r2SCAN meta-GGA run on Ca2Ir3PdAs4 (space group P-4m2) finished: density of states at the Fermi energy including spin-orbit interaction = 0.38 per eV per atom